{"compound": "diffusion of the interstitial C along the coincidence interface of C54 TiSi2(001) with Ta-terminated WC-type TaN(0001)", "system": "surface unit cell ratio 7:19, rotation angle 4.2°, TaN strain -1.2% and -1.8%, axis convention a < b < c", "method": "RPBE", "remark": "the same calculation in r2SCAN missed its lab check; an idealized interface; not relaxed in its magnetic state", "migration barrier (along [110]) [eV]": 1.71, "migration barrier (in the plane, perpendicular to [110]) [eV]": 1.71, "migration barrier in the easiest direction minus the bulk's [eV]": 0.88, "migration barrier in the easiest direction minus the bulk's, plus the segregation energy [eV]": -1.26}
{"compound": "Zr substituting for Rh at the Σ3 (111)[1-10] symmetric tilt grain boundary in CsCl-type RhAl", "system": "one solute atom per 0.61 nm²", "method": "RPBE", "remark": "not checked against measurements; the fracture surfaces are metastable", "Rice-Wang change in the work of separation per solute atom (negative if embrittling) (solute at its most stable site on either fracture surface) [eV]": -0.25}
{"compound": "gas-phase dissociative ionization e⁻ + SiMe(NMe2)2 → SiMe(NMe2) + NMe2⁺ (rearranged) + 2 e⁻", "method": "r2SCAN-D4//ωB97X-D3(BJ)", "remark": "not checked against measurements", "thermochemical threshold energy at 0 K [eV]": 8.25}
{"compound": "an extra S atom in amorphous Ta4N5", "system": "in one cell, at the most stable site, with nearby atoms Ta 2.38, Ta 2.46, Ta 2.53, Ta 2.90 Å away", "method": "r²SCAN", "remark": "a most stable site has a host atom moved to another place, and a lower one may have been missed; a learned potential made the glass", "vibrational frequency of S in the fixed host (lowest of three modes) [cm⁻¹]": 229, "vibrational frequency of S in the fixed host (middle of three modes) [cm⁻¹]": 298, "vibrational frequency of S in the fixed host (highest of three modes) [cm⁻¹]": 440}
{"compound": "4H-silicon carbide", "system": "(Ga_Si–P_Si) defect complex, 4H polytype, charge 0, on the Si site with 4 C at 1.89 to 1.90 Å and the Si site with 4 C at 1.88 to 1.89 Å, atom: C with 1 P at 1.78 Å, 2 Si at 1.88 Å and 1 Ga at 2.03 Å, 1.8 Å from the defect", "method": "r²SCAN", "Bader charge of C (ground state) [e]": -2.36, "change in the Bader charge of C (from the perfect crystal) [e]": 0.41}
{"compound": "ZnF₂(110)", "system": "ligand transfer F* + SiCl4 → Cl* + SiFCl3, which hands Cl to a top Zn atom (originally bonded to 5 F), periodic surface cell, 1.65 nm² in area", "method": "r2SCAN+rVV10", "remark": "not checked against measurements", "energy of the most strongly bound state found (relative to the separated reactants) [eV]": -1.69, "reaction energy (from the most strongly bound state found to the separated products) [eV]": 0.89}
{"compound": "O₃ on alpha-cristobalite SiO₂(101) bearing 4.9 surface Si-H bonds per nm²", "system": "non-dissociative adsorption, θ = 0.61 nm⁻²", "method": "HSE06-D3//r2SCAN+rVV10", "remark": "not checked against measurements; at best metastable, as a reacted form is lower in r2SCAN+rVV10", "adsorption energy (negative if bound) [eV]": -0.15}
{"compound": "reaction Si(CH3)3(OCH(CH2N(CH3)2)(CH3))* → Si(CH3)2(OCH(CH2N(CH3)2)(CH3))* + CH3* on Ni(111)", "method": "RPBE//rev-vdW-DF2", "remark": "the reactant is unbound in this method, so this means little", "activation barrier from the adsorbed reactant [eV]": 2.24}
{"compound": "a single Au adatom on Mo(211)", "method": "r2SCAN+rVV10", "remark": "this method missed its lab check on metal adatoms; the slab's magnetism may be an artefact", "adsorption energy from the free atom (negative if bound) [eV]": -4.504}
{"compound": "copper (Cu)", "space_group": "Fm-3m, No. 225", "system": "ordered alloy with Al substituting for 1 of 16 Cu atoms, charge-neutral Cu₁₅Al supercell (Im-3m) under uniaxial tensile stress along [110]", "method": "PBEsol", "remark": "not checked against measurements; earlier instabilities weren't tested", "ideal tensile strength (first peak of the true stress) [GPa]": 5.23, "engineering tensile strain at the peak stress [%]": 7.5, "change in the ideal tensile strength from the pure host's [%]": -7.8}
{"compound": "tungsten (W)", "space_group": "Im-3m, No. 229", "system": "random substitution of tungsten by antimony, defect-to-lattice-site ratio 3.0:100, frozen ions, orientationally averaged", "method": "r2SCAN + Kubo-Greenwood on PBEsol geometries", "remark": "spin-orbit coupling, which is left out, would probably raise it", "residual resistivity [μΩ cm]": 28.1, "residual resistivity per defect concentration [μΩ cm per % of sites]": 9.4}
{"compound": "1T-hafnium disulphide", "space_group": "P-3m1, No. 164", "system": "Er_Hf defect", "method": "DD-RSH-CAM", "remark": "this method missed its lab check", "highest stable charge [e]": 0.00, "lowest stable charge [e]": -1}
{"compound": "rutile titania", "space_group": "P4₂/mnm, No. 136", "system": "(Ga_Ti–V_O) defect complex, charge 0, spin 1/2, about C1 symmetry, nucleus: Ti with 6 O at 2.00 to 2.02 Å, with the most spin", "method": "DD-PBE0 on HSE06 geometries", "remark": "hardly checked against measurements for such a metal; the defect's images may have set the spin's place; the orbital term is left out, and may be large", "axial ⁴⁷Ti hyperfine coupling b (A∥ = a + 2b) [MHz]": 9.91}
{"compound": "iridium (Ir)", "space_group": "Fm-3m, No. 225", "system": "random substitution of iridium by indium, c = 12.0/100 per lattice site", "method": "PBEsol", "density of states at the Fermi level [states/(eV atom)]": 0.91}
{"compound": "α-Al2O3", "space_group": "R-3c", "system": "La on Al's site next to Zr on Al's site, charge +2, spin 1/2, about C1 symmetry, nucleus: La with 11 O at 2.13 to 3.07 Å, part of the defect, 4.13 Å from the atom with the most spin", "method": "PBEsol on HSE06 geometries", "remark": "the isotropic part lacks core polarization", "isotropic ¹³⁹La hyperfine coupling a [MHz]": -14.9, "axial ¹³⁹La hyperfine coupling b (A∥ = a + 2b) [MHz]": 66.0}
{"compound": "beta-gallia", "space_group": "C2/m, No. 12", "system": "(Be_Ga–Si_Ga) defect complex, charge state 0, at the Ga site coordinated by 4 O at 1.84–1.87 Å", "method": "r²SCAN", "remark": "such values missed their lab check, which had only other elements", "initial-state Ga 2p binding-energy shift from the perfect crystal (one atom 2.8 Å from the defect's centre) [eV]": 0.08, "initial-state Ga 2p binding-energy shift from the perfect crystal (one atom 2.9 Å from the defect's centre) [eV]": 0.14, "initial-state Ga 2p binding-energy shift from the perfect crystal (one atom 3.5 Å from the defect's centre) [eV]": -0.11, "initial-state Ga 2p binding-energy shift from the perfect crystal (mean over 2 atoms 4.1 Å from the defect's centre) [eV]": -0.09, "initial-state Ga 2p binding-energy shift from the perfect crystal (mean over 2 atoms 4.2 Å from the defect's centre) [eV]": 0.22, "initial-state Ga 2p binding-energy shift from the perfect crystal (one atom 4.4 Å from the defect's centre) [eV]": -0.16}